{"formula": "the gas-phase reaction P(iBu)3 → P(iBu)2 + iBu", "xc": "r2SCAN-D4//PBE0-D3(BJ)", "bond dissociation energy at 298 K (as an enthalpy) [kJ/mol]": 268.0}